DFT results

| crystal | system | method | remark | log10 of the forward rate constant in s⁻¹ at 200 °C | log10 of the forward rate constant in s⁻¹ at 300 °C | log10 of the forward rate constant in s⁻¹ at 400 °C |
|---|---|---|---|---|---|---|
| the reaction Ru(C6H6)(chd)* → Ru(chd)* + C6H6* on Ru(0001) precovered with 3.8 NH per nm² | 1.59 nm² cell, chd: 1,3-cyclohexadiene | harmonic transition-state theory on optB88-vdW//rev-vdW-DF2 | the same calculation in rev-vdW-DF2 missed its lab check on clean surfaces' barriers; the path may rise further; only an estimate, as no saddle converged; may be too fast, as any rise to the separated fragments isn't counted | 3.4 | 5.0 | 6.1 |